Calculated properties

Li$_4$GaRuO$_6$ in C2, #5 / r²SCAN / Curie-Weiss temperature θ$_{CW}$ -137 K
Rb$_2$YOs$_3$O$_{12}$ in R$\bar{3}$m, #166 / r²SCAN / DOS(E$_F$) (with SOC) 0.36 per eV per atom / atomization energy per atom with SOC 5.15 eV/atom
Hf2FeIr in P4/mmm / r²SCAN / volume per atom 16.6 Å³/atom
C$_{13}$H$_{11}$BrO$_5$ in P$\bar{1}$, #2 / r²SCAN+rVV10 / electric field gradient V$_{zz}$ at Br 75.0 ×10²¹ V/m² / asymmetry parameter of the electric field gradient at Br 0.09 / absolute value of the nuclear quadrupole coupling constant of bromine 560 MHz / highest pure quadrupole resonance frequency of bromine 280 MHz